Calculated properties

crystal & system & method & remark & thermochemical threshold energy at 0 K [eV] \\
\hline
the gas-phase dissociative electron attachment e⁻ + SiH3(NEtMe) → SiH2(NEtMe)⁻ + H & - & r2SCAN-D4//ωB97X-D3(BJ) & not checked against measurements & 2.59 \\
the gas-phase dissociative electron attachment e⁻ + Zn(OAc)2 → Zn(OAc) + OAc⁻ & - & ωB97M-V//ωB97X-D3(BJ) & not checked against measurements & 1.29 \\
the gas-phase dissociative ionization e⁻ + VF4 → VF3⁺ + F + 2 e⁻ & - & CCSD(T)//ωB97X-D3(BJ) & not checked against measurements; some of this molecule's thresholds have a large triples correction; a structure keeps a stray imaginary mode & 14.79 \\
gas-phase dissociative ionization e⁻ + GeCl2(thf) → GeCl(thf) + Cl⁺ + 2 e⁻ & thf: tetrahydrofuran & PBE0-D3(BJ)//ωB97X-D3(BJ) & not checked against measurements & 17.09 \\
gas-phase ion-pair formation e⁻ + SiH2Me → SiH2⁻ + CH3⁺ + e⁻ & - & B2GP-PLYP-D3(BJ)//ωB97X-D3(BJ) & not checked against measurements & 11.52 \\
gas-phase reaction e + SiF$_{2}$Br$_{2}$ → SiF$_{2}$Br + Br⁺ + 2e & - & CCSD(T)//ωB97X-D3(BJ) & not checked against measurements & 15.76 \\
dissociative electron attachment to gas-phase ClO$_{3}$ yielding O⁻ and ClO$_{2}$ & - & ωB97M-V//ωB97X-D3(BJ) & not checked against measurements & 0.04 \\
the gas-phase ion-pair formation e⁻ + Si(tBu)F3 → SiF3⁻ + tBu⁺ + e⁻ & - & r2SCAN-D4//ωB97X-D3(BJ) & not checked against measurements & 8.15 \\
dipolar dissociation (DD) channel e⁻ + CoCl(CO) → Cl⁻ + [Co(CO)]⁺ + e⁻ (gas phase) & - & r2SCAN-D4//ωB97X-D3(BJ) & not checked against measurements & 8.40 \\
the gas-phase dissociative electron attachment e⁻ + SiH2(NMe2)2 → SiH2(NMe2)⁻ + NMe2 & - & B2GP-PLYP-D3(BJ)//ωB97X-D3(BJ) & not checked against measurements & 2.96 \\
reaction NiCl$_{2}$(g) + e⁻ → NiCl⁺(g) + Cl(g) + 2e⁻ & - & B2GP-PLYP-D3(BJ)//ωB97X-D3(BJ) & not checked against measurements & 12.98 \\
gas-phase dissociative electron attachment e⁻ + MeNH2 → CH2NH2⁻ + H & parent molecule: methylamine & ωB97M-V//ωB97X-D3(BJ) & not checked against measurements & 4.44 \\